At the r²SCAN level, an O atom (bonded to 2 In, 1 Ga and 1 Zn; 3.88 Å from the defect) at interstitial H (charge +1; as a hydroxyl; nearest metals In at 2.7 Å, In at 2.8 Å, Zn at 2.9 Å, In at 3.2 Å and In at 3.6 Å) in a-InGaZnO$_4$ (low density, 4.75 g/cc) (remark: not checked against measurements; a learned potential made the glass; includes a lasting rearrangement of the glass; without the cell's charged background, about 0.2 eV higher per unit of positive charge; with the core hole its sign may differ) shows an O 1s BE shift (initial state only) vs. mean O BE of the defect-free film of 0.58 eV and an initial-state O 1s core-level binding energy shift relative to the same atom in the defect-free structure of 0.02 eV.